{"formula": "orthorhombic intermetallic InBi5", "sg": "No. 65", "xc": "r2SCAN+rVV10", "electric field gradient (EFG) Vzz at indium nuclei [×10²¹ V/m²]": 8.13, "In-site field-gradient asymmetry parameter": 0.57, "In quadrupolar coupling constant CQ (absolute value) [MHz]": 152, "In NQR frequency ν_NQR (highest line) [MHz]": 24.6}
{"formula": "WCr4Ga", "sg": "F-43m", "xc": "DFT (r2SCAN)", "electric field gradient (EFG) Vzz at tungsten nuclei [×10²¹ V/m²]": 0.00, "electric field gradient (EFG) Vzz at chromium nuclei [×10²¹ V/m²]": -4.97, "Cr-site field-gradient asymmetry parameter": 0.00, "Cr quadrupolar coupling constant CQ (absolute value) [MHz]": 18.0, "Cr NQR frequency ν_NQR (highest line) [MHz]": 9.01, "electric field gradient (EFG) Vzz at gallium nuclei [×10²¹ V/m²]": 0.00}
{"formula": "monoclinic La3Co2Si4 (lanthanum cobalt silicide)", "sg": "No. 12", "xc": "DFT (r2SCAN)", "electric field gradient (EFG) Vzz at cobalt nuclei [×10²¹ V/m²]": -4.86, "Co-site field-gradient asymmetry parameter": 1, "Co quadrupolar coupling constant CQ (absolute value) [MHz]": 49.4, "Co NQR frequency ν_NQR (highest line) [MHz]": 9.45}
{"formula": "Ag2Cr3NbS8", "sg": "P2221", "xc": "DFT (r2SCAN)", "electric field gradient (EFG) Vzz at silver nuclei [×10²¹ V/m²]": -4.25, "Ag-site field-gradient asymmetry parameter": 0.78, "electric field gradient (EFG) Vzz at niobium nuclei [×10²¹ V/m²]": -3.85, "Nb-site field-gradient asymmetry parameter": 0.42, "Nb quadrupolar coupling constant CQ (absolute value) [MHz]": 29.8, "Nb NQR frequency ν_NQR (highest line) [MHz]": 4.90}
{"formula": "tetragonal Tl3Cd2F7 (thallium cadmium fluoride)", "sg": "No. 139", "xc": "DFT (r2SCAN)", "electric field gradient (EFG) Vzz at cadmium nuclei [×10²¹ V/m²]": -0.95, "Cd-site field-gradient asymmetry parameter": 0.00}
{"formula": "tetragonal Lu2Ti2O5Se2", "sg": "No. 139", "xc": "DFT (r2SCAN)", "electric field gradient (EFG) Vzz at lutetium nuclei [×10²¹ V/m²]": 11.9, "Lu-site field-gradient asymmetry parameter": 0.00, "Lu quadrupolar coupling constant CQ (absolute value) [MHz]": 1005, "Lu NQR frequency ν_NQR (highest line) [MHz]": 215, "electric field gradient (EFG) Vzz at titanium nuclei [×10²¹ V/m²]": 2.71, "Ti-site field-gradient asymmetry parameter": 0.00}
{"formula": "hexagonal Tm5Zr3Ni16As12 (thulium zirconium nickel arsenide)", "sg": "No. 189", "xc": "DFT (r2SCAN)", "electric field gradient (EFG) Vzz at zirconium nuclei [×10²¹ V/m²]": -4.14, "Zr-site field-gradient asymmetry parameter": 0.50, "Zr quadrupolar coupling constant CQ (absolute value) [MHz]": 17.6, "Zr NQR frequency ν_NQR (highest line) [MHz]": 5.06}
{"formula": "WNiPt3", "sg": "C2/c", "xc": "DFT (r2SCAN)", "electric field gradient (EFG) Vzz at tungsten nuclei [×10²¹ V/m²]": 9.85, "W-site field-gradient asymmetry parameter": 0.11, "electric field gradient (EFG) Vzz at nickel nuclei [×10²¹ V/m²]": 3.05, "Ni-site field-gradient asymmetry parameter": 0.74, "Ni quadrupolar coupling constant CQ (absolute value) [MHz]": 11.9, "Ni NQR frequency ν_NQR (highest line) [MHz]": 6.49}
{"formula": "CuZnTi(PO4)3", "sg": "R3c", "xc": "DFT (r2SCAN)", "electric field gradient (EFG) Vzz at copper nuclei [×10²¹ V/m²]": 1.53, "Cu-site field-gradient asymmetry parameter": 0.00, "Cu quadrupolar coupling constant CQ (absolute value) [MHz]": 8.16, "Cu NQR frequency ν_NQR (highest line) [MHz]": 4.08, "electric field gradient (EFG) Vzz at zinc nuclei [×10²¹ V/m²]": -2.54, "Zn-site field-gradient asymmetry parameter": 0.00}
{"formula": "monoclinic C10H8I2N2O2Pb", "sg": "No. 15", "xc": "r2SCAN+rVV10", "electric field gradient (EFG) Vzz at oxygen nuclei [×10²¹ V/m²]": 25.8, "O-site field-gradient asymmetry parameter": 0.50, "O quadrupolar coupling constant CQ (absolute value) [MHz]": 16.0, "O NQR frequency ν_NQR (highest line) [MHz]": 4.59, "electric field gradient (EFG) Vzz at iodine nuclei [×10²¹ V/m²]": -15.9, "I-site field-gradient asymmetry parameter": 0.75}
{"formula": "monoclinic intermetallic Mg3Zn3Ga", "sg": "No. 12", "xc": "DFT (r2SCAN)", "electric field gradient (EFG) Vzz at gallium nuclei [×10²¹ V/m²]": 6.90, "Ga-site field-gradient asymmetry parameter": 0.37, "Ga quadrupolar coupling constant CQ (absolute value) [MHz]": 28.5, "Ga NQR frequency ν_NQR (highest line) [MHz]": 14.6}
{"formula": "La4NiPd3", "sg": "Pmm2", "xc": "DFT (r2SCAN)", "electric field gradient (EFG) Vzz at nickel nuclei [×10²¹ V/m²]": -2.65, "Ni-site field-gradient asymmetry parameter": 0.26, "Ni quadrupolar coupling constant CQ (absolute value) [MHz]": 10.4, "Ni NQR frequency ν_NQR (highest line) [MHz]": 5.25}
{"formula": "monoclinic Sn2P3O10", "sg": "No. 11", "xc": "DFT (r2SCAN)", "electric field gradient (EFG) Vzz at tin nuclei [×10²¹ V/m²]": -15.7, "Sn-site field-gradient asymmetry parameter": 0.43}
{"formula": "monoclinic intermetallic Ni2Pt6Sn", "sg": "No. 12", "xc": "DFT (r2SCAN)", "electric field gradient (EFG) Vzz at nickel nuclei [×10²¹ V/m²]": 2.62, "Ni-site field-gradient asymmetry parameter": 0.60, "Ni quadrupolar coupling constant CQ (absolute value) [MHz]": 10.3, "Ni NQR frequency ν_NQR (highest line) [MHz]": 5.43, "electric field gradient (EFG) Vzz at tin nuclei [×10²¹ V/m²]": -8.57, "Sn-site field-gradient asymmetry parameter": 0.11}
{"formula": "Y3NbAl8", "sg": "R3m", "xc": "DFT (r2SCAN)", "electric field gradient (EFG) Vzz at niobium nuclei [×10²¹ V/m²]": -0.08, "Nb-site field-gradient asymmetry parameter": 0.00, "Nb quadrupolar coupling constant CQ (absolute value) [MHz]": 0.631, "Nb NQR frequency ν_NQR (highest line) [MHz]": 0.105}
{"formula": "rhombohedral ordered Rb0.5Li0.5BeCl3", "sg": "No. 148", "xc": "r2SCAN+rVV10", "electric field gradient (EFG) Vzz at chlorine nuclei [×10²¹ V/m²]": 9.14, "Cl-site field-gradient asymmetry parameter": 0.50, "Cl quadrupolar coupling constant CQ (absolute value) [MHz]": 18.1, "Cl NQR frequency ν_NQR (highest line) [MHz]": 9.40}
{"formula": "Ni14RuGa", "sg": "Amm2", "xc": "DFT (r2SCAN)", "electric field gradient (EFG) Vzz at ruthenium nuclei [×10²¹ V/m²]": -2.05, "Ru-site field-gradient asymmetry parameter": 0.41, "Ru quadrupolar coupling constant CQ (absolute value) [MHz]": 22.9, "Ru NQR frequency ν_NQR (highest line) [MHz]": 6.65, "electric field gradient (EFG) Vzz at gallium nuclei [×10²¹ V/m²]": -5.03, "Ga-site field-gradient asymmetry parameter": 0.08}
{"formula": "La12Fe6Ge", "sg": "Im-3", "xc": "DFT (r2SCAN)", "electric field gradient (EFG) Vzz at germanium nuclei [×10²¹ V/m²]": -2.47, "Ge-site field-gradient asymmetry parameter": 0.94, "Ge quadrupolar coupling constant CQ (absolute value) [MHz]": 11.7, "Ge NQR frequency ν_NQR (highest line) [MHz]": 1.81}
{"formula": "tetragonal CdFeTeO6", "sg": "No. 102", "xc": "r2SCAN+U", "electric field gradient (EFG) Vzz at cadmium nuclei [×10²¹ V/m²]": -3.65, "Cd-site field-gradient asymmetry parameter": 0.64, "electric field gradient (EFG) Vzz at iron nuclei [×10²¹ V/m²]": 2.06, "Fe-site field-gradient asymmetry parameter": 0.68, "electric field gradient (EFG) Vzz at tellurium nuclei [×10²¹ V/m²]": 1.90, "Te-site field-gradient asymmetry parameter": 0.25}
{"formula": "triclinic InAsSe3S", "sg": "No. 1", "xc": "r2SCAN+rVV10", "electric field gradient (EFG) Vzz at indium nuclei [×10²¹ V/m²]": 6.59, "In-site field-gradient asymmetry parameter": 0.23, "In quadrupolar coupling constant CQ (absolute value) [MHz]": 123, "In NQR frequency ν_NQR (highest line) [MHz]": 20.4, "electric field gradient (EFG) Vzz at arsenic nuclei [×10²¹ V/m²]": -1.13, "As-site field-gradient asymmetry parameter": 0.99}
{"formula": "LaScNi2Si2", "sg": "P-3m1", "xc": "DFT (r2SCAN)", "electric field gradient (EFG) Vzz at silicon nuclei [×10²¹ V/m²]": 3.06, "Si-site field-gradient asymmetry parameter": 0.00}
{"formula": "monoclinic AgCl4F", "sg": "No. 15", "xc": "r2SCAN+rVV10", "electric field gradient (EFG) Vzz at silver nuclei [×10²¹ V/m²]": 7.22, "Ag-site field-gradient asymmetry parameter": 0.96, "electric field gradient (EFG) Vzz at fluorine nuclei [×10²¹ V/m²]": -5.62, "F-site field-gradient asymmetry parameter": 0.60}
{"formula": "hexagonal intermetallic Sr2LaAg6", "sg": "No. 191", "xc": "DFT (r2SCAN)", "electric field gradient (EFG) Vzz at strontium nuclei [×10²¹ V/m²]": 0.97, "Sr-site field-gradient asymmetry parameter": 0.00, "Sr quadrupolar coupling constant CQ (absolute value) [MHz]": 7.15, "Sr NQR frequency ν_NQR (highest line) [MHz]": 1.19, "electric field gradient (EFG) Vzz at lanthanum nuclei [×10²¹ V/m²]": -2.84, "La-site field-gradient asymmetry parameter": 0.00}
{"formula": "orthorhombic Y2GaAlGe (yttrium gallium aluminum germanide)", "sg": "No. 59", "xc": "DFT (r2SCAN)", "electric field gradient (EFG) Vzz at yttrium nuclei [×10²¹ V/m²]": -2.92, "Y-site field-gradient asymmetry parameter": 0.52, "electric field gradient (EFG) Vzz at gallium nuclei [×10²¹ V/m²]": 6.55, "Ga-site field-gradient asymmetry parameter": 0.02, "Ga quadrupolar coupling constant CQ (absolute value) [MHz]": 27.1, "Ga NQR frequency ν_NQR (highest line) [MHz]": 13.5}